First-principles data

HCN* dissociation to CH* + N* on the NiAl(110) surface exposing both Al and Ni was studied in harmonic transition-state theory on optB88-vdW//rev-vdW-DF2 (remark: the same calculation in rev-vdW-DF2 missed its lab check on barriers), where its log10 of the rate constant of the forward reaction in s⁻¹ at 200 °C equals -0.2, its log10 of the rate constant of the forward reaction in s⁻¹ at 300 °C equals 2.0, its log10 of the rate constant of the forward reaction in s⁻¹ at 400 °C equals 3.6, its lg(k_rev/s⁻¹) at 300 °C, site-normalised, unit coverages equals 0.3 and its log10 of the reactive sticking coefficient at 300 °C equals -4.9.

An O atom (bonded to 1 In and 2 Zn; 3.51 Å from the defect) at interstitial H (charge -1; as H on metal; nearest metals Zn at 1.7 Å, Zn at 1.7 Å, Zn at 2.4 Å, Zn at 2.5 Å and Zn at 3.0 Å) in a-InGaZnO4 (cooling rate 270 K/ps) was studied in r2SCAN (remark: such values missed their lab check; a learned potential made the glass; usually not the lowest form at this charge), where its ¹⁷O quadrupolar coupling constant C_Q equals 4.91 MHz and its EFG asymmetry parameter η equals 0.38.

Within DD-RSH-CAM, the Ti(Al) defect in YAG (Al5O12Y3) (on the 16a site with 6 O neighbours at a mean 1.92 Å) (remark: this method missed its lab check on levels) is found to have an emission bandwidth at room temperature for hole capture by a center of charge 0 of 0.79 eV.

SnH(SiH3) → SnH + SiH3 (gas phase) was studied in PBE0-D3(BJ)//ωB97X-D3(BJ) (remark: not checked against measurements), where its ΔE_diss(0 K) equals 2.16 eV.

Within PBEsol, wurtzite-structure AlN with 33.3% of its cation sites occupied by In ((0001) film at -2% biaxial strain, one quasi-random Al32In16N48 cell, uniform polarization reversal through the layered hexagonal structure) (remark: the same calculation in r2SCAN+rVV10 missed its lab check; real films switch at far lower fields) is found to have an intrinsic coercive field from the maximum slope of the switching path, forward of 51.3 MV/cm and an intrinsic coercive field from the maximum slope of the switching path, backward of 52.4 MV/cm.

the antipolar Pbca phase of HfO2 with 6.25% Ti substitution on the cation sublattice (clamped to the polar phase's (111) plane at +1% biaxial strain, in its own lowest orientation, one quasi-random Hf30Ti2O64 cell) was studied in r2SCAN+rVV10 (remark: not checked against measurements), where its short lattice constant of the pseudocubic cell equals 5.002 Å, its b_pc (a_pc ≤ b_pc ≤ c_pc) equals 5.054 Å and its max(a_pc, b_pc, c_pc) equals 5.233 Å.

Within r2SCAN+rVV10, polar orthorhombic (Pca21) ZrO2 with V on 12.5% of the cation sites and N on 6.25% of the anion sites (stress-free, one quasi-random Zr28V4O60N4 cell, single domain, axis 1 the long one and 3 along the polarization as counted from fluorite) (remark: not checked against measurements; the polar phase is strongly distorted; a more distorted form of the stress-free polar phase is lower) is found to have a piezo coefficient d33 of -2.4 pm/V, a piezo coefficient d31 of -6.4 pm/V, a piezo coefficient d32 of -1.7 pm/V, a piezo coefficient d15 of -7.2 pm/V, a piezo coefficient d24 of 11.8 pm/V and a piezoelectric strain coefficient d33,f of a laterally clamped film, along c of -4.55 pm/V.

a single Mo adatom on Mo(110) with Pt in a quarter of its top layer was studied in RPBE (remark: not checked against measurements; the added element's arrangement is assumed), where its lowest hopping diffusion barrier equals 0.962 eV and its adatom–substrate atom exchange barrier equals 0.935 eV.

The initial uptake of bis(ethylcyclopentadienyl)ruthenium after the inhibitor (dimethylamino)trimethylsilane (100 Pa; a full layer wherever it stays) on bare W(110) versus methylated amorphous SiO2 (a model of SiOCH), with 2.8 Si-CH3 and 1.4 OH per nm² (precursor at 10 Pa) was studied in transition-state theory on r2SCAN+rVV10 (no better than guessing on published processes) (remark: this method missed its lab check on sticking probabilities; first steps on ideal surfaces, not a film's selectivity; one patch of a glass that a learned potential made; the slab may have a lower form; this approach missed its lab check on selectivity; uptake on W(110) may be too high), where its orders of magnitude by which uptake on W(110) is faster than on SiOCH at 150 °C equals 15.8, its orders of magnitude by which uptake on W(110) is faster than on SiOCH at 250 °C equals 11.6 and its orders of magnitude by which uptake on W(110) is faster than on SiOCH at 350 °C equals 9.0.

Within rev-vdW-DF2, the reaction Co(cyclo[CCHCHCHCH])* → Co* + cyclo[CCHCHCHCH]* on Co/Si-terminated CoSi(100) precovered with 15.4 Si per nm² (1.17 nm² cell) (remark: this method missed its lab check on clean surfaces' barriers; the barrier may be too high, as the path starts above the reactants' lowest state; the saddle has no imaginary mode on a rigid slab; the clean surface's value is doubtful) is found to have a ΔE_a,app (covered − clean), with gas-phase reference states of -0.93 eV.

Within r2SCAN + T-matrix and Boltzmann transport, Re on Ge's site in diamond-cubic Ge in Fd-3m (charge -1, no free-carrier scattering) (remark: this method missed its lab check on dopants that give free carriers) is found to have a defect density threshold for 10% suppression of κ_ph at room temperature of 1.3e+19 per cm³ and a defect density threshold for 50% suppression of κ_ph at room temperature of 2.4e+20 per cm³.

Within optB88-vdW//rev-vdW-DF2, Rh(111) slab with adsorbed atomic Al (remark: the same calculation in rev-vdW-DF2 missed its lab check) is found to have an E_f vs. bulk Al of -1.18 eV.

The v(O) defect in monoclinic HfO2 (charge +1, spin 1/2, on the O site with 3 Hf at a mean 2.08 Å, about C1 symmetry, nucleus: O with 4 Hf at 2.11 to 2.29 Å, 6.03 Å from the atom with the most spin) was studied in HSE06, where its ¹⁷O A-tensor eigenvalue of smallest magnitude equals -12.2 MHz, its ¹⁷O principal hyperfine coupling constant (middle by magnitude) equals -12.3 MHz, its ¹⁷O principal hyperfine coupling constant (largest in magnitude) equals -16.7 MHz and its core-polarization contribution to the ¹⁷O isotropic hyperfine coupling constant equals 0.93 MHz.

Within r2SCAN, the v(B)–Si(B) pair in c-BN (in the lowest form on its migration path) (remark: not checked against measurements) is found to have a defect relaxation volume in charge state -2 at E_F = E_VBM of 9.2 Å3 and a defect relaxation volume in charge state -2 at E_F = E_CBM of 8.1 Å3.

Within optB88-vdW//r2SCAN+rVV10, the reaction O-H* + RuCp2 → O-Ru(C5H5)* + CpH (RuCp2 = bis(cyclopentadienyl)ruthenium) on OH-terminated amorphous Ta2O5 (4.7 OH nm⁻²) (1.27 nm² cell) (remark: not checked against measurements; one patch of a glass that a learned potential made; the slab has a lower form) is found to have a ΔE_rxn (separated reactants → adsorbed products) of -0.44 eV, a reaction energy between isolated reactants and isolated products of 1.03 eV and a ΔE_des (gaseous product) of 1.48 eV.

Within ωB97M-V//ωB97X-D3(BJ), C2H3⁺ formation from gas-phase C2H3Cl (e⁻ + C2H3Cl → C2H3⁺ + Cl + 2e⁻) (parent molecule: chloroethylene) is found to have a reaction threshold energy from thermochemistry at 0 K of 12.52 eV.